DFT results

compound & case & functional & remark & result \\
\hline
gaseous Ru(CO)3(py) & name: tricarbonyl(pyridine)ruthenium & ωB97M-V//ωB97X-D3(BJ) & - & contribution of carbon 2p atomic orbitals to the molecular orbital holding the excess electron in the relaxed anion 68 %; contribution of nitrogen 2p atomic orbitals to the molecular orbital holding the excess electron in the relaxed anion 21 %; residual weight of the relaxed anion's extra-electron orbital after projecting out the occupied free-atom shells 5 %; RMS radius of the excess-electron orbital in the relaxed anion 2.5 Å \\
gaseous In(allyl)Me & name: (allyl)(methyl)indium & ωB97M-V//ωB97X-D3(BJ) & a structure keeps a stray imaginary mode & contribution of carbon 2p atomic orbitals to the molecular orbital holding the excess electron in the relaxed anion 38 %; contribution of indium 5s atomic orbitals to the molecular orbital holding the excess electron in the relaxed anion 28 %; contribution of indium 5p atomic orbitals to the molecular orbital holding the excess electron in the relaxed anion 25 %; RMS radius of the excess-electron orbital in the relaxed anion 2.3 Å \\
gaseous Mo(CO)6 & name: hexacarbonylmolybdenum & ωB97M-V//ωB97X-D3(BJ) & - & contribution of carbon 2p atomic orbitals to the molecular orbital holding the excess electron in the relaxed anion 54 %; contribution of oxygen 2p atomic orbitals to the molecular orbital holding the excess electron in the relaxed anion 26 %; contribution of molybdenum 4d atomic orbitals to the molecular orbital holding the excess electron in the relaxed anion 8 %; contribution of carbon 2s atomic orbitals to the molecular orbital holding the excess electron in the relaxed anion 5 %; residual weight of the relaxed anion's extra-electron orbital after projecting out the occupied free-atom shells 6 %; RMS radius of the excess-electron orbital in the relaxed anion 2.3 Å \\
gaseous RhCp(C4H6) & name: (butadiene)(cyclopentadienyl)rhodium & ωB97M-V//ωB97X-D3(BJ) & the ion is at best metastable & contribution of carbon 2p atomic orbitals to the molecular orbital holding the excess electron in the relaxed anion 49 %; contribution of rhodium 4d atomic orbitals to the molecular orbital holding the excess electron in the relaxed anion 47 %; RMS radius of the excess-electron orbital in the relaxed anion 2.2 Å \\
gaseous SiF3(OAc) & name: (acetato)trifluorosilane & ωB97M-V//ωB97X-D3(BJ) & - & contribution of carbon 2p atomic orbitals to the molecular orbital holding the excess electron in the relaxed anion 49 %; contribution of oxygen 2p atomic orbitals to the molecular orbital holding the excess electron in the relaxed anion 26 %; contribution of carbon 2s atomic orbitals to the molecular orbital holding the excess electron in the relaxed anion 7 %; contribution of hydrogen 1s atomic orbitals to the molecular orbital holding the excess electron in the relaxed anion 6 %; contribution of silicon 3p atomic orbitals to the molecular orbital holding the excess electron in the relaxed anion 4 %; residual weight of the relaxed anion's extra-electron orbital after projecting out the occupied free-atom shells 5 % \\
gaseous RhCp(NCMe) & name: (acetonitrile)(cyclopentadienyl)rhodium & ωB97M-V//ωB97X-D3(BJ) & spin-contaminated & contribution of carbon 2p atomic orbitals to the molecular orbital holding the excess electron in the relaxed anion 39 %; contribution of rhodium 4d atomic orbitals to the molecular orbital holding the excess electron in the relaxed anion 19 %; contribution of nitrogen 2p atomic orbitals to the molecular orbital holding the excess electron in the relaxed anion 19 %; contribution of carbon 2s atomic orbitals to the molecular orbital holding the excess electron in the relaxed anion 10 %; contribution of hydrogen 1s atomic orbitals to the molecular orbital holding the excess electron in the relaxed anion 4 %; residual weight of the relaxed anion's extra-electron orbital after projecting out the occupied free-atom shells 7 % \\
gaseous CF3C≡CF & name: tetrafluoropropyne & ωB97M-V//ωB97X-D3(BJ) & - & contribution of carbon 2p atomic orbitals to the molecular orbital holding the excess electron in the relaxed anion 61 %; contribution of carbon 2s atomic orbitals to the molecular orbital holding the excess electron in the relaxed anion 18 %; contribution of fluorine 2p atomic orbitals to the molecular orbital holding the excess electron in the relaxed anion 10 %; residual weight of the relaxed anion's extra-electron orbital after projecting out the occupied free-atom shells 10 %; RMS radius of the excess-electron orbital in the relaxed anion 1.7 Å \\
gaseous CH2=CHCN & name: acrylonitrile & ωB97M-V//ωB97X-D3(BJ) & more diffuse functions might bind the anion more; the ion is at best metastable & contribution of carbon 2p atomic orbitals to the molecular orbital holding the excess electron in the relaxed anion 79 %; contribution of nitrogen 2p atomic orbitals to the molecular orbital holding the excess electron in the relaxed anion 16 %; residual weight of the relaxed anion's extra-electron orbital after projecting out the occupied free-atom shells 5 %; RMS radius of the excess-electron orbital in the relaxed anion 2.0 Å \\